| Crystal | Space group | Theory | Resistivity–mean free path product along the worst axis [×10⁻¹⁶ Ω m²] |
|---|---|---|---|
| Mn<sub>2</sub>TaGa | No. 123 | r²SCAN | 63.6 |